First-principles data

formula, system, functional, remark, Hirshfeld magnetic moment of Ag [μB], total spin magnetic moment [μB]
one silver atom on an unsupported 1T-phase HfSe2 monolayer with one selenium vacancy on the upper side, where it lands from below, r2SCAN+rVV10, the spin state depends on the k-mesh, 0.00, 1
single Ag adatom on free-standing graphene containing a reconstructed V2(555-777) divacancy, at the transition state for passing through, r2SCAN+rVV10, the spin state depends on the k-mesh, 0.06, 1
one Ag atom on free-standing pristine monolayer 1T-HfS2, where it lands, r2SCAN+rVV10, the spin state depends on the k-mesh, 0.00, 1